We ran rev-vdW-DF2 on *CHCHCHCCHC → *CCHCHCCHC + *H over Rh(111) and found that its breaking C-H bond distance at the TS is 1.56 Å, its ν_imag of the transition state (magnitude, slab frozen) is 793 cm-1, its q_Bader(ads) at the TS is -0.76 e and its zero-point energy correction to the forward activation energy is -0.13 eV. When CH2C_ads → CHC_ads + H_ads on aluminum-terminated Al3Ta(110) is calculated with rev-vdW-DF2, the breaking C-H bond distance at the TS is 1.86 Å, the ν_imag of the transition state (magnitude, slab frozen) is 720 cm-1, the q_Bader(ads) at the TS is -2.40 e and the zero-point energy correction to the forward activation energy is -0.18 eV. We ran rev-vdW-DF2 on the surface reaction CH3* + O* ⟶ CH2* + OH* on the Ir(111) slab and found that its breaking C-H bond distance at the TS is 1.40 Å, its forming H-O bond distance at the TS is 1.21 Å, its ν_imag of the transition state (magnitude, slab frozen) is 1474 cm-1, its q_Bader(ads) at the TS is -0.65 e and its zero-point energy correction to the forward activation energy is -0.16 eV. We ran rev-vdW-DF2 on *CH3CH → *CH3C + *H over Ru(10-15) and found that its breaking C-H bond distance at the TS is 1.47 Å, its ν_imag of the transition state (magnitude, slab frozen) is 610 cm-1, its q_Bader(ads) at the TS is -0.43 e and its zero-point energy correction to the forward activation energy is -0.11 eV. When the reaction CH3CH2I* → CH2CH2I* + H* on Mo(110) precovered with 2.7 CH2CHCH2 per nm² (1.12 nm² cell) is calculated with rev-vdW-DF2 (remark: the barrier may be too high, as the path starts above the reactants' lowest state; the saddle is mainly another motion than the bond's breaking; further bonds break past the saddle), the breaking C-H bond distance at the TS is 1.18 Å, the ν_imag of the transition state (magnitude, slab frozen) is 43 cm-1, the q_Bader(ads) at the TS is -0.43 e and the zero-point energy correction to the forward activation energy is -0.07 eV. We ran rev-vdW-DF2 on *CH3CC → *CH2CC + *H over W(110) and found that its breaking C-H bond distance at the TS is 1.62 Å, its ν_imag of the transition state (magnitude, slab frozen) is 1013 cm-1, its q_Bader(ads) at the TS is -1.54 e and its zero-point energy correction to the forward activation energy is -0.16 eV. We ran rev-vdW-DF2 on CH3CC_ads → CH2CC_ads + H_ads on silicon-terminated CoSi2(111) and found that its breaking C-H bond distance at the TS is 1.83 Å, its ν_imag of the transition state (magnitude, slab frozen) is 545 cm-1, its q_Bader(ads) at the TS is -1.82 e and its zero-point energy correction to the forward activation energy is -0.18 eV. We ran rev-vdW-DF2 on the reaction CH3N(CH3)CHC(CH2)O* + O* → CH3N(CH2)CHC(CH2)O* + OH* on Cu(111) and found that its breaking C-H bond distance at the TS is 1.45 Å, its forming H-O bond distance at the TS is 1.15 Å, its ν_imag of the transition state (magnitude, slab frozen) is 968 cm-1, its q_Bader(ads) at the TS is -1.03 e and its zero-point energy correction to the forward activation energy is -0.12 eV. When CH2OH_ads → CHOH_ads + H_ads on silicon-terminated Mo3Si(110) is calculated with rev-vdW-DF2, the breaking C-H bond distance at the TS is 1.76 Å, the ν_imag of the transition state (magnitude, slab frozen) is 786 cm-1, the q_Bader(ads) at the TS is -0.84 e and the zero-point energy correction to the forward activation energy is -0.18 eV. We ran rev-vdW-DF2 on the dissociation of adsorbed CH2NH2 into adsorbed CHNH2 and H on the Al/Sc-terminated Al3Sc(111) surface and found that its breaking C-H bond distance at the TS is 1.65 Å, its ν_imag of the transition state (magnitude, slab frozen) is 1074 cm-1, its q_Bader(ads) at the TS is -1.35 e and its zero-point energy correction to the forward activation energy is -0.17 eV. When *CH2CHOH → *CH2COH + *H over Ni(111) is calculated with rev-vdW-DF2, the breaking C-H bond distance at the TS is 1.57 Å, the ν_imag of the transition state (magnitude, slab frozen) is 819 cm-1, the q_Bader(ads) at the TS is -0.28 e and the zero-point energy correction to the forward activation energy is -0.14 eV. We ran rev-vdW-DF2 on CH2C_ads → CHC_ads + H_ads on silicon-terminated TaSi2(10-12) (remark: the surface itself rearranges) and found that its breaking C-H bond distance at the TS is 1.58 Å, its ν_imag of the transition state (magnitude, slab frozen) is 974 cm-1, its q_Bader(ads) at the TS is -1.48 e and its zero-point energy correction to the forward activation energy is -0.19 eV.